Calculated properties

When Si at the Al position adjacent to an Al-site vacancy in aluminum nitride (AlN) (charge 0, spin 1, about C1 symmetry, nucleus: N with 3 Al at 1.81 to 1.82 Å, 3.4 Å from the atom with the most spin) is calculated with r2SCAN on HSE06 geometries (remark: in a test radical the isotropic part was over 25% off the all-electron value), the isotropic ¹⁴N hyperfine coupling a is 9.83 MHz and the axial ¹⁴N hyperfine coupling b (A∥ = a + 2b) is 5.08 MHz.
When vanadium at the B position in cubic boron nitride (BN) [No. 216] (charge 0, spin 1, about Td symmetry, nucleus: N with 3 B at 1.52 Å and 1 V at 1.83 Å, 1.83 Å from the atom with the most spin, mean of 4 alike) is calculated with DD-PBE0 on HSE06 geometries, the isotropic ¹⁴N hyperfine coupling a is -3.55 MHz, the axial ¹⁴N hyperfine coupling b (A∥ = a + 2b) is -0.30 MHz, the quadrupole coupling eQVzz/h of ¹⁴N is -2.21 MHz and the net spin on the atom (in its Voronoi cell) is 0.017 electrons.
When Ge at the Ga position adjacent to a N self-interstitial in gallium nitride (GaN) (charge +1, spin 1/2, about C1 symmetry, nucleus: N with 1 N at 1.33 Å and 2 Ga at 1.89 to 1.90 Å, part of the defect and with the most spin) is calculated with r2SCAN on HSE06 geometries (remark: in a test radical the isotropic part was over 25% off the all-electron value), the isotropic ¹⁴N hyperfine coupling a is 34.9 MHz and the axial ¹⁴N hyperfine coupling b (A∥ = a + 2b) is 27.8 MHz.